Calculated properties

HISS predicts that Sn on La's site in hexagonal La2O3 (P-3m1) (net spin 0 μB at charge -1 and 1 μB at charge -2, in a metastable form at charge -1) (remark: one charge is never the lowest (negative U); such values missed their lab check) has a vertical defect-to-conduction-band transition energy, initial charge -2 of 2.29 eV. r2SCAN with half a core hole predicts that an O atom (neighbours Zn at 1.91 Å (which has 4 O), In at 2.16 Å (5 O), In at 2.24 Å (6 O), In at 2.33 Å (6 O)) in amorphous In-Ga-Zn-O (In:Ga:Zn = 3:2:1) (quenched structure 2, no defects, broadening of 1 eV, energy axis shifted so the ZnO peak matches experiment) (remark: not checked against measurements; a learned potential made the glass) has an oxygen K-edge photoabsorption cross section at peak 1 of 3 of 1.31 Mb, an O K-edge absorption cross section at the 2nd of 3 peaks of 1.08 Mb and an O K-edge absorption cross section at the 3rd of 3 peaks of 0.40 Mb. r2SCAN+rVV10 predicts that monoclinic (P21/c) ZrO2 with Sc on 12.5% of the cation sites and compensating vacancies on 3.12% of the O sites (clamped to the polar phase's (001) plane at +2% biaxial strain, in its own lowest orientation, one quasi-random Zr28Sc4O62 cell) has a density ρ of 5.512 g cm⁻³ and an effective polar phonon wavenumber of 350 1/cm. rev-vdW-DF2 predicts that the band of the Mo-F stretch of F bonded to Mo and Rh (mixed with the skeletal bend at Rh bonded to F and 9 Rh; the lower in wavenumber of 2 such; one mode per cell) at the reacting site after the step MoF6 → MoF5* + F* on bare (111)-oriented Rh (supercell cross-section 1.0 nm²) (remark: not checked against measurements; the product may have lower forms) has an infrared intensity I$_⊥$ (per cell, field perpendicular to the surface plane) of 0.1 km/mol. r2SCAN + transition-state theory with a kT/h prefactor gives a Si dangling bond (backed by three Si, a centre of the Pb family) near the interface of SiO$_2$ on Si$_{0.75}$Ge$_{0.25}$(110) coherently strained to Si (0.7 Å into the Si0.75Ge0.25 from interface 2, total charge -1, reaction: Si-H → H in one of that atom's back bonds) (remark: one path at one site in one model; a carrier stays in the bands, so the reacting atoms have another charge; the same calculation in HSE06 missed its lab check) a common logarithm of the forward rate coefficient in s⁻¹, with zero-point correction, at 125 °C of -11.1 and a common logarithm of the forward rate coefficient in s⁻¹, with zero-point correction, at 400 °C of -1.1. PBEsol gives the band of the N-H stretch of NH bonded to two Si (one mode per cell) at the reacting site before the step N-H* + Hf(NMe2)4 → N-Hf(NMe2)3* + HNMe2 on amorphous Si$_3$N$_4$ with surface NH$_2$ (4.3 nm⁻²) and NH (4.3 nm⁻²) (supercell cross-section 1.2 nm²) (remark: not checked against measurements; one small patch, and a learned potential made the glass) an infrared intensity I$_⊥$ (per cell, field perpendicular to the surface plane) of 4.0 km/mol. transition-state theory on rev-vdW-DF2//r2SCAN+rVV10 gives the etch step Cl2(g) → Cl (on 1 Ge) + Cl (on 1 O) (Cl2 breaking its Cl-Cl bond) on pristine rutile GeO$_2$(110) (supercell cross-section 1.07 nm²) (remark: not checked against measurements; sensitive to the slab's thickness) a log10 of the reaction rate per free site in s⁻¹ from the gas phase at 1 Torr and 25 °C of -1.9, a log10 of the reaction rate per free site in s⁻¹ from the gas phase at 1 Torr and 250 °C of -0.4, a log10 of the reaction rate per free site in s⁻¹ from the gas phase at 1 Torr and 600 °C of 0.5, a log10 of the rate constant in s⁻¹ for reaction from the adsorbed state at 25 °C of -0.1, a log10 of the rate constant in s⁻¹ for reaction from the adsorbed state at 250 °C of 4.9 and a log10 of the rate constant in s⁻¹ for reaction from the adsorbed state at 600 °C of 7.5. harmonic transition-state theory on optB88-vdW//rev-vdW-DF2 gives the conversion of adsorbed N$_2$O to adsorbed NO plus adsorbed nitrogen on Ru(0001) covered beforehand by 0.6 p-cymene per nm² (1.59 nm² cell, cymene: p-cymene) (remark: the same calculation in rev-vdW-DF2 missed its lab check on clean surfaces' barriers; any barrier to entering the layer is left out) a log₁₀ of the reaction probability per gas-surface collision at 300 °C, without blocking by the layer of 0.0. r2SCAN-D4/SMD//B3LYP-D4 gives the reaction of the OH⁻ anion with In(OH)$_2$(H$_2$O)–AsH$_2$ (model compound for InAs) that cleaves the In–As linkage in water (2 more waters included explicitly, 1 mol dm⁻³ etchant, proceeds by hydrolysis) (remark: this method missed its lab check; the metal has fewer neighbors than in many solids, so may react far more easily than its film; the metal may hold too few waters; ωB97M-V's barriers on metals are below measured ones) a free energy of activation ΔG$_{act}$ (25 °C, max. rise from reactants or any prior minimum) of 106.0 kJ mol⁻¹ and a log10(k$_{Eyring}$/s⁻¹) per bond at 25 °C with 1 mol/L etchant of -5.8. LAK on r2SCAN geometries predicts that an O atom (bonded to 2 Ga and 1 Zn; 3.72 Å from the defect) at an O vacancy with one H 2.8 Å away (charge -1; as H on metal; the missing O was bonded to 2 Ga and 1 Zn; the metals nearest to the vacant site are Ga at 1.5 Å, Zn at 1.9 Å, Ga at 2.1 Å, Zn at 3.3 Å and Ga at 3.4 Å) in amorphous Ga-Zn oxide (Ga:Zn = 1:1) (remark: such values missed their lab check; a learned potential made the glass; metals trap two of the electrons) has a ¹⁷O quadrupole coupling constant (C_Q) of 3.53 MHz. G₀W₀@r2SCAN + r2SCAN+rVV10 relaxation energies predicts that Ag on As's site in monoclinic As2Se3 (P21/c) (on the 4e site with 3 Se neighbours at a mean 2.42 Å) (remark: less sure for a partly filled d or f shell; a charge may not be stable; not converged with the cell's size; not checked against measurements) has a trap level E$_t$ − E$_v$ (−/2−) of 1.26 eV. LAK on r2SCAN geometries gives an O atom (bonded to 3 In; 3.45 Å from the defect) at an O vacancy (charge +2; the missing O was bonded to 3 In; nearest metals In at 2.4 Å, In at 2.5 Å, Zn at 2.8 Å, In at 3.2 Å and In at 3.4 Å) in amorphous In-Zn-O with In:Zn = 2:1 (remark: such values missed their lab check; a learned potential made the glass) a ¹⁷O quadrupole coupling constant (C_Q) of 4.45 MHz. r2SCAN ΔSCF predicts that a random atom in amorphous In-Ga-O with In:Ga = 1:2 (pristine) (remark: not checked against measurements; a learned potential made the glass) has a Ga 2p core-level shift (CLS) averaged over 16 sites and referenced to the mean Ga binding energy in the defect-free film of -0.12 eV, an E$_b$(Ga 2p, lowest of 16 sites) − E$_b$(Ga 2p, defect-free film mean) of -0.53 eV, a Ga 2p core-level binding energy shift relative to the Ga average in the defect-free film (maximum over 16 sites) of 0.31 eV, a 1-sigma scatter of the gallium 2p core-electron binding energy shift (ΔCEBE) across 16 sites of 0.25 eV, an avg. ΔBE(Ga 2p) (7 sites bonded to 4 O, vs. mean Ga BE of the defect-free film) of -0.16 eV and an avg. ΔBE(Ga 2p) (8 sites bonded to 5 O, vs. mean Ga BE of the defect-free film) of -0.09 eV. r2SCAN+rVV10 on r2SCAN geometries gives mode I cleavage on (111) in Al$_2$MgO$_4$ (Fd$\bar{3}$m, no. 227) (spinel structure, a corrugated cut whose sides interlock by 0.65 Å, with Mg outermost on one side and O on the other) (remark: not checked against measurements; may depend on the slab's thickness) a relaxed cleavage energy (sum over both faces, 1×1 cell) of 5.98 J m-2. r2SCAN-D4//ωB97X-D3(BJ) predicts that the gas-phase ligand exchange between Zr(N(CH$_3$)$_2$)4 and Si$_2$H$_6$ yielding ZrH(N(CH$_3$)$_2$)3 and CH$_3$N(CH$_3$)SiH$_2$SiH$_3$ (remark: not checked against measurements) has a 298 K reaction enthalpy of 57.8 kJ mol⁻¹. r²SCAN gives P at the coincidence interface of Rh(111) with TiN(001) (one solute atom per 1.00 nm², matched at 16:11 surface cells, rotated by 4.3°, TiN strained by 2.4% and -0.8%) (remark: not checked against measurements; an idealized interface, with no sites tried inside the TiN; the host has moments that may be an artifact) a surface segregation energy, substitutional solute in bulk Rh to the TiN fracture surface, negative if bound of 0.31 eV. r2SCAN+rVV10 gives the band of the twist of CH2 bonded to C and N (mixed with the wag of CH2 bonded to C and N; the higher in wavenumber of 2 such; one mode per cell) at the reacting site before the step (O)2Hf(NEtMe)2* + H2O → (O)2Hf(NEtMe)(OH)* + HNEtMe (earlier: Hf(NEtMe)4 binds at O-H and loses NEtMe as HNEtMe, then the grafted group loses NEtMe as HNEtMe to another O-H) on amorphous SiO$_2$ with a surface OH density of 4.1 nm⁻² (supercell cross-section 1.5 nm²) (remark: not checked against measurements; one small patch, and a learned potential made the glass) an infrared intensity I$_⊥$ (per cell, field perpendicular to the surface plane) of 2.6 km/mol. optB88-vdW//rev-vdW-DF2 predicts that the reaction Ni(CH2CHCH2)2* → Ni(CH2CHCH2)* + CH2CHCH2* on Ni-terminated δ-Ni2Si(100) (axes b < a < c) (remark: this method puts whole depositions too far uphill) has a reaction energy with each species adsorbed separately of -0.33 eV. rev-vdW-DF2 predicts that MoF$_6$ adsorbed on the Si-terminated Mo$_3$Si(110) surface pre-covered by 17.7 Mo nm⁻² (cell cross-section 1.35 nm^2) (remark: this method missed its lab check on clean surfaces; it may split as it lands; it binds differently on the clean surface) has a weakening of adsorption relative to the clean surface (positive if weaker) of -3.58 eV. PBEsol ΔSCF on r2SCAN+rVV10 geometries predicts that a surface Hf atom (bonded to 7 O; 2.0 Å below the adsorbate-free surface's top heavy atom) beside reacted HF (split into F (on Hf) and H (on O)) on ($\bar{1}$11)-oriented monoclinic HfO$_2$ with a hydroxylated surface holding 2.3 terminal OH, 2.3 bridged OH and 2.3 H$_2$O per square nanometre (adsorbed at an areal density of 0.76/nm²) (remark: its lab check passed, but had no case like this; its calibration, in a metal, may not carry over; other products may be lower; less sure for a transition metal in a compound) has a Hf 4f7/2 binding energy (referenced to the vacuum level of the adsorbate-free surface, calibrated to one measured line) of 20.76 eV. r2SCAN+rVV10 on rescaled PBEsol geometries gives the (30-34) surface of Co (P63/mmc) (unreconstructed, terrace ending in a close pair of planes, vicinal to (10-11), second lowest-energy edge termination in PBEsol, whose least coordinated atom is Co with 7 neighbours) (remark: not checked against measurements) a work function of 4.75 eV. Experimentally, Co (phase not stated) has a work function of 5 eV (typical literature value). HSE06-D3(BJ)//r2SCAN+rVV10 with a ωB97M-V cluster correction predicts that the reaction CH3(g) + H* → CH4(g) (abstraction by a radical) at a surface Ge atom on H-covered Ge(001)-2×1 (2.56 nm² cell) (remark: not checked against measurements) has an energy of adsorption before reaction, with negative values for bound states of -0.17 eV, a net reaction energy including product desorption, from separated reactants to separated products of -1.62 eV, an energy change from separated reactants to products still adsorbed on the surface of -1.77 eV and an energy of desorption of the gaseous product of 0.15 eV. r2SCAN on HSE06 geometries gives a C–vacancy defect pair (C$_{\mathrm{B}}$–V$_{\mathrm{B}}$) in cubic BN (charge -1, spin 1/2, about Cs symmetry, nucleus: N with 4 B at 1.56 to 1.59 Å, 2.44 Å from the atom with the most spin, mean of 2 alike) (remark: in a test radical the isotropic part was over 25% off the all-electron value) an isotropic hyperfine parameter A$_{iso}$ of ¹⁴N of 8.40 MHz and a ¹⁴N dipolar HFCC A$_{dip}$ (A∥ = A$_{iso}$ + 2A_dip) of 2.57 MHz. RPBE ΔSCF on r2SCAN+rVV10 geometries gives a surface Ta atom (bonded to 9 Ta, and to N of the adsorbate; 0.1 Å above the adsorbate-free surface's top heavy atom; one of 2 alike) beside adsorbed atomic N on adsorbate-free Ta (110) facet (adsorbed at an areal density of 0.81/nm²) a Ta 4f7/2 core-level binding energy (CLBE, Fermi-level reference, aligned to one measured peak) of 22.02 eV and a ΔBE(Ta 4f7/2) vs. the substrate peak of 0.46 eV. LAK on r2SCAN geometries gives an O atom (bonded to 3 In; 3.08 Å from the defect) at an O vacancy with one H 3.7 Å away (charge -1; as H on metal; the missing O was bonded to 4 In; the metals nearest to the vacant site are Ga at 1.7 Å, In at 1.7 Å, In at 1.8 Å, In at 3.2 Å and Zn at 3.6 Å) in amorphous In-Ga-Zn-O (In:Ga:Zn = 4:1:1) (remark: such values missed their lab check; a learned potential made the glass; it may ionize in a larger cell; metals trap two of the electrons, and in HSE06 such forms are almost never as stable as charge +1) a ¹⁷O quadrupole coupling constant (C_Q) of 3.93 MHz. HISS gives an H interstitial near where Al$_2$SiO$_5$ meets the (0001) face of GaN (0.3 Å inside GaN from interface 2, where its N face (000$\bar{1}$) meets Al$_2$SiO$_5$, charge +1 geometry bonded to 1 N, charge -1 geometry bonded to 1 Si) (remark: one site in one model; shallow levels aren't counted) an energetically favoured charge state with E$_F$ at the top of the GaN valence band of 1 e and a most stable defect charge when the Fermi energy is at the bottom of the GaN conduction band of -1 e. harmonic transition-state theory on r2SCAN+rVV10//rev-vdW-DF2 gives the elementary step hfac* + CH$_3$OH* → H(hfac)* + CH$_3$O* over Ir(211) (Hhfac: hexafluoroacetylacetone (enol), hfac: hexafluoroacetylacetonate) (remark: the same calculation in rev-vdW-DF2 missed its lab check on barriers) a base-10 logarithm of the per-site forward rate constant in s⁻¹ at 200 °C and unit coverages of 11.0, a base-10 logarithm of the per-site forward rate constant in s⁻¹ at 300 °C and unit coverages of 11.0, a base-10 logarithm of the per-site forward rate constant in s⁻¹ at 400 °C and unit coverages of 11.1 and a log10 of the site-normalized backward rate constant in s⁻¹ at unit coverages, 300 °C of 8.1. PBEsol ΔSCF on r2SCAN geometries gives an Al–F defect pair (Al$_{\mathrm{Si}}$–F$_{\mathrm{O}}$) in HfSiO$_4$ (I4$_1$/amd, no. 141) (charge 0, atom: F with 1 Al at 1.76 Å and 2 Hf at 2.18 to 2.43 Å, part of the defect) (remark: such values missed their lab check, which had only other elements) a F 1s binding energy minus that of fluorine substituting for oxygen in charge state +1 of -1.10 eV. ωB97M-V/C-PCM//B3LYP-D4 predicts that the reaction of H$_3$PO$_4$ with Ti(OH)$_3$–OTi(OH)$_3$ (model compound for TiO$_2$) that cleaves the Ti–O linkage in aqueous solution (1 more explicit water molecule(s), etchant 1 M, mechanism in which the metal first takes up the new group) (remark: this method missed its lab check; rough, as its top isn't a saddle; B3LYP-D4 and ωB97M-V disagree, so the saddle may be misplaced; the metal has fewer neighbors than in many solids, so may react far more easily than its film; the metal may hold too few waters; ωB97M-V's barriers on metals are below measured ones; forms with a further bridge, which can be much lower, were left out) has a free energy of activation ΔG$_{act}$ (25 °C, max. rise from reactants or any prior minimum) of 57.8 kJ mol⁻¹ and a log10(k$_{Eyring}$/s⁻¹) per bond at 25 °C with 1 mol/L etchant of 2.7. harmonic transition-state theory on optB88-vdW//rev-vdW-DF2 gives SiH(CH$_3$)$_2$(a) → Si(CH$_3$)$_2$(a) + H(a) on the Pt(111) facet (remark: the same calculation in rev-vdW-DF2 missed its lab check on barriers; no saddle was found on the path) a log₁₀ of the forward rate constant k$_f$ (s⁻¹) at 200 °C of 13.0, a log₁₀ of the forward rate constant k$_f$ (s⁻¹) at 300 °C of 13.1, a log₁₀ of the forward rate constant k$_f$ (s⁻¹) at 400 °C of 13.1 and a log10 of the site-normalized backward rate constant in s⁻¹ at unit coverages, 300 °C of 4.1. rev-vdW-DF2 gives the reaction Ni(EtCp)2* + H* → Ni(EtCp)* + EtCpH* on Ni/Si-terminated NiSi(010) (axes b < a < c) (EtCpH: 1-ethylcyclopentadiene) (remark: this method missed its lab check; the path may rise further; only an estimate, as no saddle converged) a reaction barrier referenced to the separately adsorbed reactants of 1.44 eV. r2SCAN ΔSCF on HSE06 geometries predicts that a Zr atom (bonded to 5 O at 2.00 to 2.37 Å and 1 H at 2.28 Å; bonded to the added H; 4.8 Å into the amorphous Hf0.5Zr0.5O2 from the SiO2/Hf0.5Zr0.5O2 interface nearest the channel's upper face) at interstitial H (charge -1; 4.4 Å into the amorphous Hf0.5Zr0.5O2 from the SiO2/Hf0.5Zr0.5O2 interface nearest the channel's lower face) in a stack of Hf$_{0.5}$Zr$_{0.5}$O$_2$/SiO$_2$/Si(001) (remark: atoms' shifts narrowly missed their lab check; one small model of the interface; includes a wider rearrangement of the stack; without the defect, a final state kept from drawing electrons into an empty level; a final state kept from drawing electrons into an empty level) has a Zr 3d CLS vs. the same atom with the defect absent of -0.36 eV.